We ran DFT-r2SCAN on a neutral copper-on-platinum antisite in PtAu$_2$Cu$_3$ (space group #12) (36-atom supercell) and found that its average outward movement of the atoms coordinating the defect site is -0.036 Å and its largest displacement of a host atom is 0.051 Å.
We ran r2SCAN-L on a film, in (110) orientation, of MgGeO$_3$ (film thickness ~8 Å) and found that its ionisation energy is 6.2 eV.